First-principles data

CuPt2O3 (Cccm), temperature: 300 by r²SCAN+rVV10 (remark: without scattering by spins) → lattice thermal conductivity along the most conductive direction at 300 K (BTE, r2SCAN) 59.47 W/(m·K), mean κ_lat at 300 K with no phonon–isotope scattering (r2SCAN phonon BTE) 51.79 W/(m·K), r2SCAN phonon thermal conductivity in the a direction at 300 K from Boltzmann transport theory 36.97 W/(m·K), b-axis lattice thermal conductivity at 300 K from the Boltzmann transport equation with r2SCAN 56.16 W/(m·K), lattice contribution to the c-axis thermal conductivity at 300 K from Boltzmann transport theory at the r2SCAN level 59.47 W/(m·K)